MoPt, (100)-oriented film, ~9 Å slab cut parallel to {0001} of the hexagonal parent structure, with Fe occupying the outermost Mo sites; PBE; average nearest-neighbor distance ⟨dNN⟩ 2.663 angstrom; vertical height h between the lowest and highest atoms 6.628 angstrom; nearest-neighbour separation between a substitutional atom and the host film 2.655 angstrom
ferroelectric NaNO2, (010) face, 13.5 Å thick film; r2SCAN; average nearest-neighbor distance ⟨dNN⟩ 1.541 angstrom; geometric slab thickness excluding atomic radii 12.90 angstrom; minimum nearest-neighbour distance 1.242 angstrom
TaW [Cmme, no. 67], (110) face, 9.2 Å thick film; r2SCAN; average nearest-neighbor distance ⟨dNN⟩ 2.656 angstrom; geometric slab thickness excluding atomic radii 7.807 angstrom; minimum nearest-neighbour distance 2.523 angstrom
Zn2PI [R3m, no. 160], (11-20) face, 8.1 Å thick film; PBEsol; average nearest-neighbor distance ⟨dNN⟩ 2.361 angstrom; geometric slab thickness excluding atomic radii 6.652 angstrom; minimum nearest-neighbour distance 2.227 angstrom
zinc blende HgS, (110) face, 16.6 Å thick film; PBEsol; average nearest-neighbor distance ⟨dNN⟩ 2.506 angstrom; geometric slab thickness excluding atomic radii 14.94 angstrom; minimum nearest-neighbour distance 2.477 angstrom
PdNiSi2 [Pmc2_1, no. 26], (010) face, 17.8 Å thick film; PBE; average nearest-neighbor distance ⟨dNN⟩ 2.348 angstrom; geometric slab thickness excluding atomic radii 16.59 angstrom; minimum nearest-neighbour distance 2.309 angstrom
SbGaSe2Te [R3m, no. 160], freestanding sheet, 3L; PBE+D3(BJ); average nearest-neighbor distance ⟨dNN⟩ 2.758 angstrom; vertical height h between the lowest and highest atoms 25.45 angstrom; mean spacing of neighbouring layers 9.420 angstrom
Sc5InN6 [C2/m, no. 12], (010) face, 9.7 Å thick film; PBE; average nearest-neighbor distance ⟨dNN⟩ 2.128 angstrom; geometric slab thickness excluding atomic radii 7.976 angstrom; minimum nearest-neighbour distance 2.110 angstrom
InSbSe3, freestanding sheet; PBE; average nearest-neighbor distance ⟨dNN⟩ 2.760 angstrom; vertical height h between the lowest and highest atoms 6.761 angstrom; unit cell dimension a 4.034 angstrom; unit-cell parameter b 6.968 angstrom; average distance between Se and its 3 nearest neighbours 2.797 angstrom
rutile SnO2, (001) face, 4.8 Å thick film; PBEsol; average nearest-neighbor distance ⟨dNN⟩ 1.966 angstrom; geometric slab thickness excluding atomic radii 3.389 angstrom; minimum nearest-neighbour distance 1.952 angstrom
MoCoSi [Pnma, no. 62], (100) face, 12.1 Å thick film; PBE; average nearest-neighbor distance ⟨dNN⟩ 2.352 angstrom; geometric slab thickness excluding atomic radii 11.76 angstrom; minimum nearest-neighbour distance 2.220 angstrom
Fe2Co [Fmmm, no. 69], (100) face, 5.6 Å thick film; PBEsol; average nearest-neighbor distance ⟨dNN⟩ 2.327 angstrom; geometric slab thickness excluding atomic radii 4.127 angstrom; minimum nearest-neighbour distance 2.316 angstrom